DFT results

DFT-PBEsol predicts that the (010) surface of Tb2Mo3Si4 [P2_1/c] (13.7 Å film) has an E_vac − EF of 3.29 eV.
hybrid DFT (HSE06) gives the (010) surface of NiAgIn2 [Imm2] (8.6 Å film) (remark: doubtful: the cells may differ in a second way, such as a distortion that only some of them made, so their differences needn't come from the stated change) an E_vac − EF of 3.84 eV.